crystal & space group & case & functional & remark & result & experimental value \\
\hline
HfRuGa5 & P4/mmm & - & r2SCAN & - & density of states within about 0.2 eV of the Fermi energy 0.335 states/eV per atom & - \\
V2O & P-3m1 & on the lattice of Ti2O & r2SCAN & - & density of states within about 0.2 eV of the Fermi energy 1.355 states/eV per atom; mean Fermi velocity ⟨v_F⟩ 2.593 10⁵ m/s & - \\
HgZn4SSe4 & R3m & +0.5% biaxial strain in the (10-10) plane & Stillinger-Weber (force field) & - & strain-induced change in total energy 0.384 meV/atom; average in-plane stress (tensile positive) 0.529 GPa & - \\
MgBe2Zn2Te5 & R3m & - & r2SCAN & doubtful & κ_ph ∥ c at 300 K 7.302 W/mK & - \\
ScGeTe3 & P-31m & - & rVV10 & - & heat of formation -0.62 eV atom⁻¹ & - \\
K2ThPbSeS3 & Pm & - & rev-vdW-DF2 & - & heat of formation -1.50 eV atom⁻¹ & - \\
HfRhNiCu & Pmmm & (001) biaxial strain, ε = -1.6% & r2SCAN & - & calculated E_g 0.00 eV & - \\
Cd2Be2SSe3 & Amm2 & - & HSE06 & without LO-TO splitting & maximum zone-center phonon frequency (no LO-TO splitting) 509 cm⁻¹ & - \\
4H-ZnS & P63mc & +6.75% shear strain between [1-100] and [11-20] & r²SCAN+D3(BJ) & - & wavenumber of the lowest-lying optical phonon at the Brillouin zone centre (negative if imaginary) 54.07 cm⁻¹; average high-frequency dielectric constant 5.440; long-wavelength index of refraction (isotropic average) 2.332 & unstrained ZnS (phase not stated): electronic permittivity 5.13 (square of refractive index); unstrained ZnS (sphalerite, F-43m): refractive index 2.35 (at 589 nm) \\
CdTe & - & under +3% shear between [001] and [110] & Stillinger-Weber (force field) & - & strain-induced change in total energy 1.714 meV/atom; shearing stress (τ) 0.531 GPa & - \\
MnP-type VS & - & +1% (001) biaxial strain, out-of-plane dimension fixed & PBEsol & - & nearest-neighbor distance averaged over all atoms 2.313 angstrom; shortest bond length from S to its first coordination sphere 2.313 angstrom; distance from S to its farthest first-shell neighbor 2.483 angstrom & - \\
LaLiAuAg & R3m & in the LaPdAuAg lattice & HSE06 & - & calculated E_g 0.00 eV & - \\
LiInP & P-3m1 & - & PET-MAD-S 1.6 (machine-learned potential) & - & wavenumber of the lowest-lying optical phonon at the Brillouin zone centre (negative if imaginary) 59.65 cm⁻¹ & - \\
chalcopyrite MgSiN2 & I-42d & - & PBEsol & - & wavenumber of the lowest-lying optical phonon at the Brillouin zone centre (negative if imaginary) 289.9 cm⁻¹ & - \\
Ba3MgO & Pm-3m & - & LDA & without LO-TO splitting & maximum zone-center phonon frequency (no LO-TO splitting) 155 cm⁻¹ & - \\
LiSrP & P4/nmm & - & GAM & - & heat of formation -0.55 eV atom⁻¹ & - \\